DFT results

| formula | symmetry | functional | result |
|---|---|---|---|
| Ca2Al2Ge3 | C2/m | DFT-r2SCAN | unscreened free-electron (Drude) plasma energy 2.39 eV; minimum unscreened plasma energy over polarizations 1.76 eV; ħω of the lowest plasmon 14.18 eV; αs (opaque sample) 59 %; luminous transmittance of a 10 nm thick film 30 %; spectral width of the indefinite-permittivity range 0.00 eV |
| Ti2WB6 | P6/mmm | DFT-r2SCAN | unscreened free-electron (Drude) plasma energy 6.34 eV; ħω of the lowest plasmon 23.95 eV; −ε′/ε″ (633 nm) 0.45; αs (opaque sample) 34 %; luminous transmittance of a 10 nm thick film 28 %; spectral width of the indefinite-permittivity range 0.00 eV |
| Ni10ZnP3 | P-3m1 | DFT-r2SCAN | unscreened free-electron (Drude) plasma energy 1.53 eV; ħω of the lowest plasmon 20.09 eV; −ε′/ε″ (633 nm) 0.21; αs (opaque sample) 41 %; luminous transmittance of a 10 nm thick film 28 %; spectral width of the indefinite-permittivity range 0.00 eV |
| YMg5Ir | Cmcm | DFT-r2SCAN | unscreened free-electron (Drude) plasma energy 3.94 eV; minimum unscreened plasma energy over polarizations 3.11 eV; ħω of the lowest plasmon 12.24 eV; −ε′/ε″ (633 nm) 0.70; αs (opaque sample) 30 %; luminous transmittance of a 10 nm thick film 28 % |
| RuGe | Pm-3m | DFT-r2SCAN | unscreened free-electron (Drude) plasma energy 6.53 eV; αs (opaque sample) 42 %; luminous transmittance of a 10 nm thick film 25 %; mean interband ε″ (800–2500 nm) 12 |
| V3Zn | Cmmm | DFT-r2SCAN | unscreened free-electron (Drude) plasma energy 4.69 eV; minimum unscreened plasma energy over polarizations 3.40 eV; ħω of the lowest plasmon 16.98 eV; αs (opaque sample) 38 %; luminous transmittance of a 10 nm thick film 20 %; spectral width of the indefinite-permittivity range 0.00 eV |
| CaLaPtGe2 | C2/m | DFT-r2SCAN | unscreened free-electron (Drude) plasma energy 2.56 eV; minimum unscreened plasma energy over polarizations 1.63 eV; ħω of the lowest plasmon 13.33 eV; αs (opaque sample) 53 %; luminous transmittance of a 10 nm thick film 33 %; spectral width of the indefinite-permittivity range 0.00 eV |
| NiRuCuSi | F-43m | DFT-r2SCAN | unscreened free-electron (Drude) plasma energy 5.09 eV; ħω of the lowest plasmon 20.57 eV; −ε′/ε″ (633 nm) 0.26; αs (opaque sample) 42 %; luminous transmittance of a 10 nm thick film 30 %; mean interband ε″ (800–2500 nm) 31 |